Calculated properties

Crystal; Symmetry; Theory; Remark; Calculated bandgap [eV]
K2Cu2NpSe4; C2/m; HSE06; -; 1.2
NbO(AsO4); Pna21; r²SCAN; -; 3.3
Ca4GeSi; R-3m; HSE06; -; 1.0
SrRuF6; C2; HSE06; -; 2.6
ErCu(TeO3)2Br; P21/c; r²SCAN; 4f levels left out; 1.8
Fe3(AsO4)2(O2)4; P1; HSE06; -; 3.3
Cu3AgAu4; Pmma; HSE06; -; 0.0
Cs2RbPaF8; I-4m2; HSE06; -; 6.8
CaCeF6; Fm-3m; HSE06; -; 5.5
GaMo3Se3; P63/m; HSE06; -; 0.0
ScAuAl; P-62c; r²SCAN; -; 0.0
TiNi12Al3; P4/mmm; r²SCAN; -; 0.0